Calculated properties

MACE-MPA-0 (machine-learned potential) predicts that NaIn2GaCl4 (P2/m) has a compression modulus of 18 GPa.